DFT results

compound & symmetry & system & functional & remark & result \\
\hline
alpha-quartz SiO2 & P3221 & vacancy of Si next to interstitial H, in its lowest form at each charge & HSE06 & depends on the cell's size; not checked against measurements & relaxation volume (charge +1, Fermi level at the valence band top) -27.8 Å³; relaxation volume (charge +1, Fermi level at the conduction band bottom) -11.0 Å³ \\
hexagonal La$_{2}$O$_{3}$ & - & O–Zr complex (O$_{i}$–Zr$_{La}$), in its lowest form at each charge & HSE06 & not checked against measurements & relaxation volume (charge -1, Fermi level at the valence band top) 7.9 Å³; relaxation volume (charge -1, Fermi level at the conduction band bottom) 7.1 Å³; slope of the formation energy with tensile biaxial strain in the (001) plane (charge -1, Fermi level at the valence band top) 61 meV/%; slope of the formation energy with tensile strain under uniaxial stress along [100] (charge -1, Fermi level at the valence band top) 10 meV/% \\
CoSi$_{2}$ & Fm-3m & added Zn atom, having taken the site of one Co, which it pushed off & r2SCAN & - & relaxation volume (192-site supercell) 10.8 Å³; distance from the defect atom to the nearest Si atom 2.44 Å; Bader charge of the Zn defect atom -0.34 e \\
diamond-cubic Ge & Fd-3m & substitutional Ir, in its lowest form at each charge & DD-r2SCAN & - & relaxation volume (charge 0) -2.9 Å³; slope of the formation energy with tensile biaxial strain in the (001) plane (charge 0, minimum over orientations) -17 meV/%; slope of the formation energy with tensile biaxial strain in the (001) plane (charge 0, maximum over orientations) 34 meV/%; slope of the formation energy with tensile strain under uniaxial stress along [110] (charge 0, minimum over orientations) -48 meV/%; slope of the formation energy with tensile strain under uniaxial stress along [110] (charge 0, maximum over orientations) 31 meV/% \\
2H-AlN & - & S–C complex (S$_{N}$–C$_{N}$), in its lowest form at each charge & r2SCAN & not checked against measurements & relaxation volume (charge 0) 16.1 Å³; slope of the formation energy with tensile biaxial strain in the (001) plane (charge 0) -340 meV/%; slope of the formation energy with tensile strain under uniaxial stress along [100] (charge 0) -121 meV/% \\
zircon (ZrSiO$_{4}$) & - & Au interstitial, in the lowest form on its migration path & r2SCAN & not checked against measurements & relaxation volume (charge +1, Fermi level at the valence band top) 14.4 Å³; relaxation volume (charge +1, Fermi level at the conduction band bottom) 18.8 Å³ \\
Si$_{2}$N$_{2}$O & Cmc2$_{1}$ & F–B complex (F$_{O}$–B$_{Si}$), in its lowest form at each charge & r2SCAN & not checked against measurements & relaxation volume (charge 0) -2.7 Å³; slope of the formation energy with tensile biaxial strain in the (001) plane (charge 0) -30 meV/%; slope of the formation energy with tensile strain under uniaxial stress along [100] (charge 0) -58 meV/% \\
HfSiO4 & I41/amd & La on Hf's site next to a vacancy of O, in its lowest form at each charge & HSE06 & not checked against measurements & relaxation volume (charge -2, Fermi level at the valence band top) 14.3 Å³; relaxation volume (charge -2, Fermi level at the conduction band bottom) 6.4 Å³ \\
monoclinic HfO$_{2}$ & - & Al–Al complex (Al$_{Hf}$–Al$_{Hf}$), in its lowest form at each charge & r2SCAN & not checked against measurements & relaxation volume (charge 0) -8.1 Å³; slope of the formation energy with tensile biaxial strain in the (001) plane (charge 0) 379 meV/%; slope of the formation energy with tensile strain under uniaxial stress along [100] (charge 0) 73 meV/% \\
monoclinic ZrO$_{2}$ & - & Ge–F complex (Ge$_{Zr}$–F$_{O}$), in its lowest form at each charge & r2SCAN & not checked against measurements & relaxation volume (charge +1, Fermi level at the valence band top) -1.0 Å³; relaxation volume (charge +1, Fermi level at the conduction band bottom) -0.9 Å³; slope of the formation energy with tensile biaxial strain in the (001) plane (charge +1, Fermi level at the valence band top) 146 meV/%; slope of the formation energy with tensile strain under uniaxial stress along [100] (charge +1, Fermi level at the valence band top) 43 meV/% \\
body-centered cubic W & - & Ga-vacancy complex (V$_{W}$–Ga$_{W}$), in the lowest form on its migration path & RPBE & the same calculation in PBEsol missed its lab check & relaxation volume -6.2 Å³ \\
Ti$_{2}$N & P4$_{2}$/mnm & interstitial Cl diffusion, at rest Cl takes a site of N and pushes that atom out, at the highest saddle for diffusion along [001], Cl next to 8 Ti and 4 N & r2SCAN & rough, from a coarse k-mesh & relaxation volume 11.4 Å³ \\
NbB2 & P6/mmm & Cl trapped at a vacancy of Nb, Cl next to 10 B and 2 Nb & r2SCAN & the real crystal is probably full of vacancies, unlike this ideal one; rough, from a coarse k-mesh & relaxation volume 5.8 Å³ \\
4H-SiC & - & C–As complex (C$_{i}$–As$_{Si}$), in its lowest form at each charge & HSE06 & not checked against measurements & relaxation volume (charge -1, Fermi level at the valence band top) 14.2 Å³; relaxation volume (charge -1, Fermi level at the conduction band bottom) 13.8 Å³; slope of the formation energy with tensile biaxial strain in the (001) plane (charge -1, Fermi level at the valence band top) -446 meV/%; slope of the formation energy with tensile strain under uniaxial stress along [100] (charge -1, Fermi level at the valence band top, minimum over orientations) -266 meV/%; slope of the formation energy with tensile strain under uniaxial stress along [100] (charge -1, Fermi level at the valence band top, maximum over orientations) -8 meV/% \\
monoclinic Ga$_{2}$O$_{3}$ & - & H–Ca complex (H$_{i}$–Ca$_{Ga}$), in its lowest form at each charge & DD-r2SCAN & not checked against measurements & relaxation volume (charge +1, Fermi level at the valence band top) 14.1 Å³; relaxation volume (charge +1, Fermi level at the conduction band bottom) 21.3 Å³ \\
AuAl$_{2}$ & Fm-3m & Cl interstitial, having pushed one Au off its site & r2SCAN & - & relaxation volume (192-site supercell) 27.3 Å³; distance from the defect atom to the nearest Al atom 2.56 Å; Bader charge of the Cl defect atom -1.07 e \\